DFT results

Compound & Case & Theory & Remark & Solution energy (taking up α-cristobalite and giving off monoclinic ZrO2) [eV per Si] & Change on doping in the vacuum-level step (face near the dopants minus far face) [eV] \\
\hline
T-phase (P42/nmc) ZrO$_2$ (101) film with 6 layers of metal ions and vacuum on both sides & 1 silicon in place of zirconium per 91 Å² cell, second cation layer, clean surfaces, 1×2, Miller indices from a 3.6×3.6×5.2 Å cell & LDA on r2SCAN+rVV10 geometries & not checked against measurements & 0.594 & 0.07 \\